{"compound": "Si27C18O45H54 model of organosilicate glass (SiCOH) with a methyl-to-silicon ratio of 2:3", "system": "one CO2 molecule, at one cell's bottleneck, centred 1.94 Å from the nearest atom of the undisturbed glass, closest contact O to H 2.41 Å, at the transition state", "method": "r2SCAN+rVV10", "remark": "the glass is a bond-switching model; what the saddle joins is unconfirmed; the top is approximate, as no saddle converged", "highest harmonic eigenfrequency of the guest with the glass immobilised [cm-1]": 2400, "2nd highest harmonic frequency of the guest (host atoms fixed) [cm-1]": 1350, "rigid-host harmonic frequency ω of guest mode 3 (in descending order of frequency) [cm-1]": 640, "harmonic wavenumber ν̃ of the 4th highest guest mode in a rigid glass matrix [cm-1]": 630, "harmonic wavenumber ν̃ of the 5th highest guest mode in a rigid glass matrix [cm-1]": 120, "harmonic wavenumber ν̃ of the 6th highest guest mode in a rigid glass matrix [cm-1]": 80}